Calculations on tricarbonyl(1,3-cyclohexadiene)ruthenium adsorbed on a full inhibitor layer of 3-hexyne (bound by hexyne → C6H9* + ½ H2; 2.8 per nm²), less one molecule per cell, on bare TiN(100) (1.78 nm² cell) with transition-state theory on r2SCAN+rVV10 (remark: not checked against measurements; with estimated vibrations) yield an Arrhenius activation energy for molecular desorption (250 °C) of 0.95 eV, a log10 of the pre-exponential factor for molecular desorption in s⁻¹ at 250 °C of 19.8, a decadic logarithm of the molecular desorption rate constant in s⁻¹ at 150 °C of 8.5, a decadic logarithm of the molecular desorption rate constant in s⁻¹ at 250 °C of 10.7 and a decadic logarithm of the molecular desorption rate constant in s⁻¹ at 350 °C of 12.1.